DFT results

DD-PBE0 on HSE06 geometries run on m-zirconia, Cl-on-O substitution adjacent to a C-on-O substitution, charge 0, spin 1/2, on the O site with 4 Zr at a mean 2.21 Å and the O site with 3 Zr at a mean 2.09 Å, about C1 symmetry, nucleus: Zr with 6 O at 2.09 to 2.23 Å, 1 C at 2.27 Å and 1 Cl at 3.24 Å, 2.27 Å from the atom with the most spin (remark: this charge is never the stable one; the isotropic part lacks core polarization) finished: Zr-91 spin-dipolar hyperfine constant A_dip (A∥ = A_iso + 2A_dip) = -1.28 MHz
HSE06 hybrid DFT run on HfZrO4 (space group Pc), C on O's site next to Y on Zr's site, polar orthorhombic phase, Hf and Zr in alternate (001) planes, charge 0, spin 1/2, on the O site with 2 Hf and 1 Zr at a mean 2.11 Å, about C1 symmetry, nucleus: Zr with 7 O at 2.00 to 2.27 Å and 1 C at 2.73 Å, 2.73 Å from the atom with the most spin (remark: this charge is never the stable one; the isotropic part lacks core polarization) finished: Zr-91 spin-dipolar hyperfine constant A_dip (A∥ = A_iso + 2A_dip) = -1.04 MHz